Calculated properties

We ran SevenNet-0 (machine-learned potential) on Sr$_2$ZrRuO$_6$ in No. 87 (+3.6% uniaxial strain along [100]) and found that its energy relative to the unstrained cell is 7.826 meV/atom and its uniaxial stress, positive in tension is 5.264 GPa.

When ordered Sc$_{0.5}$Al$_{0.5}$N in No. 156 (+3.6% uniaxial strain along [11-20], other dimensions held) is calculated with PET-OMAD-S+D3(BJ) (machine-learned potential), the energy relative to the unstrained cell is 12.06 meV/atom and the uniaxial stress, positive in tension is 8.742 GPa.

When Mn$_2$Fe$_3$ in No. 69 (-3.6% biaxial strain in the (001) plane) is calculated with MACE-MPA-0 (machine-learned potential), the energy relative to the unstrained cell is 27.90 meV/atom and the mean in-plane stress, positive in tension is -12.85 GPa.

We ran DFT-PBEsol on TlGaPAs in No. 25 (+2% uniaxial strain along [001], other dimensions held) and found that its energy relative to the unstrained cell is 2.629 meV/atom and its uniaxial stress, positive in tension is 1.782 GPa.

When a 2D slab of tungsten diselenide (+6% uniaxial strain in its plane, at right angles to a shortest lattice vector, other dimensions held) is calculated with GFN1-xTB (tight binding), the energy relative to the unstrained cell is 42.45 meV/atom and the uniaxial stress, positive in tension is 6.508 N/m.

When Mo$_2$Cr$_2$CN$_3$ in No. 156 (+1% biaxial strain in the (10-10) plane) is calculated with PET-OMat-S (machine-learned potential), the energy relative to the unstrained cell is 4.270 meV/atom and the mean in-plane stress, positive in tension is 6.985 GPa.

We ran optB86b-vdW on Al2NP in P3m1 (-0.75% biaxial strain in the (10-10) plane) and found that its energy relative to the unstrained cell is 1.329 meV/atom and its mean in-plane stress, positive in tension is -1.847 GPa.

When ordered W$_{0.6}$Mo$_{0.4}$ in No. 12 (+1% biaxial strain in the (010) plane) is calculated with PET-OMAD-S (machine-learned potential), the energy relative to the unstrained cell is 4.147 meV/atom and the mean in-plane stress, positive in tension is 4.143 GPa.